Q: What does transition-state theory on r²SCAN+rVV10 (no better than guessing on published processes) give for the initial uptake of MoCl5 after the inhibitor pyrrole (100 Pa; a full layer wherever it stays) on bare Mo(110) versus amorphous SiO2 with 4.1 OH per nm² (precursor at 10 Pa) (remark: this method missed its lab check on sticking probabilities; first steps on ideal surfaces, not a film's selectivity; one patch of a glass that a learned potential made; the limits are for a further step that takes 1 s or no time; the slab has a lower form; this approach missed its lab check on selectivity; uptake on Mo(110) is rough; uptake on SiO2 is rough)?
A: The lower bound on log10 of the ratio of uptake rates, Mo(110) to SiO2, at 550 °C is -1.8 and the upper limit of log10(R_Mo(110)/R_SiO2) for uptake at 550 °C is 2.2.